Simulation summary

monoclinic AgFeMo2O8 (P2/c) / r2SCAN+rVV10 / shear modulus: 42 GPa / Young's modulus: 112 GPa